compound & case & method & remark & impurity segregation energy with respect to the substitutional position in bulk Ru (negative = attractive) [eV] \\
\hline
Al at the (11$\bar{2}$3)[1$\bar{1}$00] symmetric tilt grain boundary of hcp Ru & substituting for Ru 0.6 Å from the boundary plane, one solute atom per 0.83 nm² & r²SCAN & this method missed its lab check & -0.70 \\
tungsten at the coincidence-lattice interface of ruthenium (0001) with the nitrogen-terminated (111) face of TiN & substituting for Ru 0.8 Å from the interface plane, one solute atom per 1.01 nm², matched at 16:13 surface cells, rotated by 13.9°, TiN strained by 0.3% and 0.3% & r²SCAN & not checked against measurements; an idealized interface, with no sites tried inside the TiN & -0.85 \\
Cl at the coincidence interface between Ru(0001) and β-Si$_3$N$_4$(0001) & most stable interstitial site, one solute atom per 1.58 nm², matched at 25:3 surface cells, rotated by 30°, Si3N4 strained by 2.6% and 2.6% & r²SCAN & not checked against measurements; an idealized interface, with no sites tried inside the Si3N4 & -2.93 \\